First-principles data

2H-TaSe2 (0001), slab: large by BEEF-vdW, on RPBE's structures => adsorption energy of OOH by BEEF-vdW 4.26 eV